Calculated properties

Formula	Space group	Case	Functional	Remark	Surface energy γ [J/m²]	measured
In2CS(11-20) slab	P3m1	3.8 Å film	rSCAN	doubtful: it includes the strain energy of another functional's geometry	0.7	-
galena (PbS)	-	(001) face, 17.7 Å film	PW91	doubtful: it includes the strain energy of another functional's geometry	0.2	-
hafnium vanadium nickel silicide (HfVNiSi2)	I-4m2	(100) face, 3.7 Å film	MACE-MPA-0 (machine-learned potential)	-	1.9	-
Hf2ZrCN2(110) slab	I4mm	4.5 Å film	SevenNet-0 (machine-learned potential)	-	1.3	-
AuCu4Al5	Cm	(010) surface, 8.2 Å film	BLYP	doubtful: it includes the strain energy of another functional's geometry	0.8	-
hafnium vanadium nitride (HfVN2)	P-6m2	(11-20) face, 8.8 Å film	GGA-PBE	doubtful: it includes the strain energy of another functional's geometry	2.0	-
zirconium titanium niobium nitride (Zr2Ti2NbN5)	C2/m	(100) face, 8.9 Å film	GGA-PBEsol	-	2.8	-
PdNiGe	Amm2	(010) surface, 5.5 Å film	GGA-PBE	-	1.5	-
tungsten molybdenum carbide (WMoC)	P2_12_12	(001) face, 6.0 Å film	r²SCAN	-	3.4	-
magnesium zinc oxide (MgZn2O3)	P3m1	(11-20) face, 9.6 Å film	rigid-ion Morse (force field)	-	1.3	-
PtZnGa8	C222	(010) surface, 5.8 Å film	PET-MAD-S 1.6 (machine-learned potential)	-	0.8	-
HfTiGe2Si2	F222	(110) surface, 4.3 Å film	GGA-PBE	doubtful: it includes the strain energy of another functional's geometry	1.2	-
GaNbO4	C2/m	(001) surface, 18.9 Å film	GGA-PBEsol	-	0.7	-
HInO2(100) slab	Pmn2_1	9.8 Å film	SevenNet-0+D3(BJ) (machine-learned potential)	-	1.3	-
CuCoAl2 intermetallic	P4/mmm	(110) face, 6.0 Å film	RPBE	doubtful: it includes the strain energy of another functional's geometry	1.3	-
K2S3	Cmc21	(100) surface, 14.3 Å film	SevenNet-l3i5 (machine-learned potential)	-	0.2	-
YB6	Pm-3m	(111) surface, 11.7 Å film	GGA-PBEsol	doubtful: it includes the strain energy of another functional's geometry	1.6	-
rutile GeO2(001) slab	-	4.3 Å film	SevenNet-0+D3(BJ) (machine-learned potential)	-	2.2	-
scheelite ZrGeO4(001) slab	-	10.7 Å film	GGA-PBE	-	0.8	-
beta-cristobalite SiO2(110) slab	I-42d	7.1 Å film	GGA-PBEsol	-	2.0	SiO2 (phase not stated): mean surface energy 0.307 J/m² (silica)
gamma-TaNO(110) slab	-	11.1 Å film	DFT-LDA	doubtful: it includes the strain energy of another functional's geometry	1.2	-
AuNiSb2	P-3m1	(11-20) surface, 8.4 Å film	PET-OMat-S (machine-learned potential)	-	0.6	-
aragonite-type SrCO3(001) slab	-	12.8 Å film	PBE+D3	doubtful: it includes the strain energy of another functional's geometry	0.9	-
zinc-blende GaSb(110) slab	-	11.0 Å film	DFT-LDA	doubtful: it includes the strain energy of another functional's geometry	0.6	-
zinc-blende CdTe	F-43m	(110) surface, 9.2 Å film	PBE+D3	doubtful: it includes the strain energy of another functional's geometry	0.4	-
ScCdInO4	R3m	(11-20) surface, 8.5 Å film	r2SCAN+D3(BJ)	-	1.3	-
body-centered cubic Nb(110) slab	-	9.4 Å film	MACE-MPA-0 (machine-learned potential)	-	2.0	Nb (Im-3m): mean surface energy 2.1 J/m² (high temperature, near melting point)
InGa2Sb3	Cm	(010) surface, 6.7 Å film	GGA-PBE	-	0.4	-
magnesium indium antimonide (MgIn2Sb)	Cm	(010) face, 8.2 Å film	PBE+D3(BJ)	doubtful: it includes the strain energy of another functional's geometry	0.6	-
PdNiGeSi(010) slab	Pmn2_1	5.7 Å film	GGA-PBE	-	1.2	-
GeSiCSn	R3m	(11-20) surface, 3.8 Å film	GGA-PBEsol	doubtful: it includes the strain energy of another functional's geometry	1.0	-
magnesium tin oxide (MgSnO3)	C2/m	(001) face, 18.1 Å film	rigid-ion Morse (force field)	-	1.1	-